DFT results

[r2SCAN meta-GGA] orthorhombic Hf5Ru6Sn [Immm], B_i[0], 24-atom cell, from the pure elements: formation energy E_f = 1.8 eV
[HSE06 hybrid DFT] Cd7ZnS6Se2 [P3m1], neutral S vacancy (site 6 of 6), 48-atom cell, from the pure elements: formation energy E_f = 3.1 eV
[SevenNet-l3i5 (machine-learned potential)] tetragonal ScGeNbO6 [P42nm], V_O[0] (site 3 of 3), 36-atom cell, from the pure elements: formation energy E_f = 4.5 eV
[PET-OMat-S (machine-learned potential)] orthorhombic La4Pt3Zn [Pmm2], V_La[0] (next to 3 Pt and 4 Zn), 32-atom cell, from the pure elements: formation energy E_f = 2.2 eV
[GGA-PBEsol] orthorhombic MgPd6Zn5 [Cmmm], Mg_Zn[0] (site 3 of 3), 36-atom cell, from the pure elements: formation energy E_f = -0.3 eV
[GGA-PBEsol] orthorhombic Ru6Al5P [Immm], Al_Ru[0] (next to 6 Al, 2 P and 6 Ru), 24-atom cell, from the pure elements: formation energy E_f = 0.0 eV
[GGA-PBEsol] tetragonal Nb2MnPd9 [P4/mmm], Mn_Pd[0] (site 3 of 4), 24-atom cell, from the pure elements: formation energy E_f = 0.8 eV
[r2SCAN+rVV10] monoclinic FeBi2F8 [C2/m], Bi_i[0], 33-atom cell, from the pure elements (remark: doubtful: it includes the strain energy of another functional's geometry): formation energy E_f = 2.8 eV
[GGA-PBEsol] triclinic SrPt5Sb [P-1], Pt_Sb[0], 42-atom cell, from the pure elements: formation energy E_f = 2.3 eV
[GGA-PBEsol] trigonal ScNiAl [P31m], V_Sc[0], 27-atom cell, from the pure elements: formation energy E_f = 3.3 eV
[DFT-LDA] rhombohedral HfGe5N8 [R-3m], H_i[0], 28-atom cell, from the pure elements (remark: doubtful: it includes the strain energy of another functional's geometry): formation energy E_f = 0.7 eV
[SCAN+rVV10] monoclinic Mg2Zn4S5Se [Cm], V_S[0] (site 5 of 5), 36-atom cell, from the pure elements (remark: doubtful: it includes the strain energy of another functional's geometry): formation energy E_f = 4.3 eV
[DFT-LDA] rhombohedral Nb2Mn3Ge [R-3m], Ge_Nb[0], 24-atom cell, from the pure elements (remark: doubtful: it includes the strain energy of another functional's geometry): formation energy E_f = 1.3 eV
[r2SCAN meta-GGA] monoclinic Ga2Al2B3P7 [Cm], Ga_Al[0] (site 1 of 2), 42-atom cell, from the pure elements: formation energy E_f = 0.4 eV
[r2SCAN+D3(BJ)] 2H-WS2 [P63/mmc], neutral S interstitial, 24-atom cell, W-rich (remark: doubtful: the cells may differ in a second way, such as a distortion that only some of them made, so their differences needn't come from the stated change): formation energy E_f = 4.4 eV
[GGA-PBEsol] Pb4SSe3 [P21/m], neutral Se vacancy (site 3 of 3), 32-atom cell, from the pure elements: formation energy E_f = 2.2 eV
[r2SCAN meta-GGA] orthorhombic Cs2Te3 [Immm], V_Te[0] (4-fold site), 35-atom cell, Cs-rich: formation energy E_f = 0.1 eV
[GGA-PBEsol] hexagonal Ca2Cu3Ga [P63/mmc], Ca_Ga[0], 36-atom cell, from the pure elements: formation energy E_f = 2.6 eV
[DFT-LDA] rhombohedral ordered Ga0.25Al0.75As [R3m], V_Ga[0] (site 2 of 2), 48-atom cell, from the pure elements (remark: doubtful: it includes the strain energy of another functional's geometry): formation energy E_f = 3.7 eV
[GGA-PBEsol] monoclinic Mg2Zn4S3Se3 [Cm], S_Se[0] (next to 4 Zn), 48-atom cell, from the pure elements: formation energy E_f = -0.3 eV
[GGA-PBEsol] tetragonal Y5Bi4Se [I4/m], V_Y[0] (next to 4 Bi and 2 Se), 30-atom cell, from the pure elements: formation energy E_f = 2.6 eV
[optB88-vdW] triclinic Ga4Al2AsSb5 [P1], V_Sb[0] (site 5 of 5), 36-atom cell, from the pure elements (remark: doubtful: it includes the strain energy of another functional's geometry): formation energy E_f = 2.4 eV
[HSE06 hybrid DFT] Cd8S5Te3 [Cm], neutral Te vacancy (site 3 of 3), 32-atom cell, from the pure elements: formation energy E_f = 2.3 eV
[rMS-RPBEl] BaY3Ru [P63/mmc], neutral Ba vacancy, 30-atom cell, from the pure elements (remark: doubtful: it includes the strain energy of another functional's geometry): formation energy E_f = 1.4 eV
[r2SCAN meta-GGA] hexagonal ordered Ta0.5Nb0.5C [P-6m2], Nb_i[0], 32-atom cell, from the pure elements (remark: doubtful): formation energy E_f = 4.7 eV
[OFR2] rhombohedral Mo3Se3I [R-3], Mo_i[0], 28-atom cell, from the pure elements (remark: doubtful: it includes the strain energy of another functional's geometry): formation energy E_f = 1.6 eV
[r2SCAN meta-GGA] orthorhombic RbKAuP [Ama2], Au_K[0], 32-atom cell, from the pure elements: formation energy E_f = 0.7 eV
[PET-OMat-S (machine-learned potential)] monoclinic ScCu5Ga7 [C2], V_Ga[0] (next to 6 Cu, 7 Ga and 1 Sc), 26-atom cell, from the pure elements: formation energy E_f = 1.3 eV
[GAM] Zr4Co7Ge6 [Im-3m], neutral Ge vacancy, 34-atom cell, from the pure elements (remark: doubtful: it includes the strain energy of another functional's geometry): formation energy E_f = 4.3 eV
[DFT-LDA] Ca3Ru4Ge4 [I-43m], neutral Ge-on-Ca antisite, 44-atom cell, from the pure elements (remark: doubtful: it includes the strain energy of another functional's geometry): formation energy E_f = 2.4 eV
[SevenNet-l3i5 (machine-learned potential)] spinel nickel cobalt sulfide, S_Ni[0], 28-atom cell, from the pure elements (remark: doubtful): formation energy E_f = 2.9 eV
[MS2] tetragonal ZrPt6Ag [P4/mmm], Pt_Ag[0], 32-atom cell, from the pure elements (remark: doubtful: it includes the strain energy of another functional's geometry): formation energy E_f = 0.0 eV